formula; space group; theory; DOS within ~0.2 eV of E_F [states/eV per atom]; G_VRH [GPa]; Hill-averaged Young's modulus [GPa]; elastic stiffness coefficient c11 [GPa]; elastic stiffness coefficient c12 [GPa]; elastic stiffness coefficient c13 [GPa]
Ti4C2AsP; P-6m2; DFT (PBEsol); 0.578; 86.71; 225.7; 248.8; 160.3; 141.0